First-principles data

low-cristobalite SiO$_{2}$ (101) facet terminated by single silanols at 4.9/nm², C atom (in C16H36MgN4; bonded to 3 H and C; C-C 1.52 Å; one of 8 alike) of reacted bis(N,N'-diisopropylacetamidinato)magnesium (turned into C16H36MgN4 (with H2 from the slab, on O)), 0.61 nm⁻² coverage by HSE06 ΔSCF on r²SCAN+rVV10 geometries (remark: not checked against measurements; other products may be lower) -> core-level C 1s binding-energy shift (relative to C bonded to 3 H and C in gaseous Mg(iPr-amd)2, a mean over 8 such atoms) 0.56 eV
amorphous mixed oxide of indium, gallium and zinc in the atomic proportions 2:3:1, In atom (bonded to 5 O; 3.65 Å from the defect) at an O vacancy (charge +2; the missing O was bonded to 2 In and 2 Ga; nearest metals Ga at 2.1 Å, In at 2.3 Å, Ga at 2.4 Å, In at 2.7 Å and Ga at 3.3 Å) by r²SCAN (remark: such values missed their lab check, which had only other elements; a learned potential made the glass) -> ¹¹⁵In C_Q 264 MHz, electric-field-gradient (EFG) asymmetry η 0.49
fluorinated α-Al$_{2}$O$_{3}$ (0001) surface with an F coverage of 10.2 nm⁻², top Al atom (originally bonded to 3 F and 3 O) carrying 3 acac (the surface has 3 F fewer), rebuilt surface, 1.37 nm² simulation cell by r²SCAN+rVV10 (remark: a state may be metastable; crowded by its periodic images; the surface has many rebuilt forms, and lower ones may exist) -> outward displacement Δz of the aluminum atom 0.04 Å
2H-MoS2 in P63/mmc, F on S's site next to interstitial H, 2H polytype, at the measured lattice, charge -1, Cs symmetry, local vibrational mode: the highest of 4 by r²SCAN -> kinetic energy distribution (KED) fraction for the H atom in the defect 0.99, vibration angle of the defect's H atom with respect to the c-axis 13 °
NH$_{2}$/H-terminated Si(100)-(2×1) (one of each per dimer, all NH$_{2}$ on the same side of the dimer row), reaction N-H* + Si2Cl6 → N-Si(SiCl3)Cl2* + HCl (first ligand exchange; SiCl3 = trichlorosilyl), calculated in a cell of 1.18 square nanometers by rev-vdW-DF2//r²SCAN+rVV10 (remark: r2SCAN+rVV10 missed its lab check on barriers) -> barrier height measured from the separated reactants -0.37 eV, reverse barrier from the adsorbed products 0.73 eV
bare Pnma-NiSi(010) (shortest cell edge along b), I atom (bonded to Ti, and to Ni of the surface; one of 2 alike) of intact adsorbed TiI4, 0.89 nm⁻² coverage by r²SCAN ΔSCF on r²SCAN+rVV10 geometries (remark: not checked against measurements; the thin slab distorts; the surface is metastable, as it has a lower form; partly dissociated, with a bond stretched by over 18%; at best metastable, as a reacted form is lower) -> core-level I 3d5/2 binding-energy shift (relative to I bonded to Ti in gaseous titanium tetraiodide, after adding the adsorbate-free surface's work function) -2.35 eV, initial-state part of the I 3d5/2 shift (relative to I bonded to Ti in gaseous titanium tetraiodide, after adding the adsorbate-free surface's work function) -0.33 eV, final-state (screening) part of the I 3d5/2 shift (relative to I bonded to Ti in gaseous titanium tetraiodide, after adding the adsorbate-free surface's work function) -2.02 eV
cubic MgO (magnesium oxide) in Fm$\bar{3}$m, (Ga$_{Mg}$ + Na$_{Mg}$) complex, charge -1, spin 1/2, about C2v symmetry, nucleus: Mg with 6 O at 2.07 to 2.14 Å, 4.15 Å from the atom with the most spin, mean of 2 alike by HSE (remark: this charge is never the stable one; the isotropic part lacks core polarization) -> smallest-magnitude principal value of the ²⁵Mg hyperfine tensor -6.45 MHz, ²⁵Mg principal hyperfine coupling constant of intermediate magnitude -6.45 MHz, ²⁵Mg HFC principal component A$_{ii}$ (largest in magnitude) -7.39 MHz
amorphous oxide of In and Ga in the atomic ratio 2:1, O atom (bonded to 3 In and 1 Ga; 3.87 Å from the defect) at an O vacancy (charge +2; the missing O was bonded to 2 In and 1 Ga; nearest metals Ga at 2.0 Å, In at 2.0 Å, In at 2.5 Å, In at 3.4 Å and In at 3.4 Å) by r²SCAN (remark: not checked against measurements; a learned potential made the glass; without the cell's charged background, about 0.2 eV higher per unit of positive charge; with the core hole its sign may differ) -> initial-state oxygen 1s core-electron binding energy minus its mean value in the film without defects 0.55 eV, O 1s binding energy shift in the initial-state approximation, relative to the same atom without the defect 0.07 eV
amorphous oxide of In and Zn in the atomic ratio 1:5, O atom (neighbours Zn at 1.97 Å (which has 4 O), Zn at 2.01 Å (4 O), Zn at 2.01 Å (4 O), Zn at 2.10 Å (4 O); 2.02 Å from the defect) at an O vacancy (charge +2; the missing O was bonded to 4 Zn; nearest metals Zn at 1.9 Å, Zn at 2.0 Å, Zn at 2.1 Å, Zn at 2.9 Å and Zn at 3.3 Å) by r²SCAN with half a core hole (remark: such values missed their lab check; a learned potential made the glass) -> oxygen K-edge absorption threshold shift ΔE relative to the same atom in the absence of the defect 0.50 eV, shift of the intensity-weighted mean energy of the O K-edge absorption vs. the same atom with the defect absent -0.17 eV
ZrSiO4 in I41/amd, Se on O's site by G0W0@r²SCAN + r²SCAN relaxation energies (remark: an unsure finite-size correction; the host's gap may be too narrow; not converged with the cell's size; not checked against measurements) -> transition level (4+/3+) above E$_{v}$ 2.31 eV
Sr-substituted Pbca ZrO$_{2}$ (3.12% of cation sites) carrying both compensating (1.56%) and uncompensated (3.12%) vacancies on the O sublattice, stress-free, Zr$_{31}$SrO$_{61}$ SQS supercell, one configuration by r²SCAN (remark: not checked against measurements) -> smallest pseudocubic lattice constant 5.048 Å, median of the three pseudocubic lattice parameters 5.111 Å, longest pseudocubic lattice constant 5.270 Å
low-density amorphous InGaZnO$_{4}$ (4.75 g/cm³), O atom (bonded to 2 Ga and 1 Zn; to 2 Ga and 2 Zn without the defect; 3.39 Å from the defect) at two interstitial H from a split H2 (charge 0; as one H on metal and a hydroxyl; the metals nearest to either H are Zn at 1.6 Å, Ga at 2.5 Å, Zn at 2.5 Å, Ga at 3.2 Å and In at 3.7 Å) by LAK on r²SCAN geometries (remark: such values missed their lab check; a learned potential made the glass) -> oxygen-17 quadrupolar coupling C_Q 4.00 MHz